We ran r²SCAN on CaF2 in Fm-3m (fluorite-type structure, in shear on (001) along [110], other stresses relaxed) and found that its length of the most stretched Ca–F bond at 0% shear strain is 2.353 Å, its length of the most stretched Ca–F bond at 1.4% shear strain is 2.365 Å, its length of the most stretched Ca–F bond at 3.5% shear strain is 2.383 Å, its length of the most stretched Ca–F bond at 7% shear strain is 2.417 Å, its length of the most stretched Ca–F bond at 10.5% shear strain is 2.454 Å and its length of the most stretched Ca–F bond at 14% shear strain is 2.496 Å.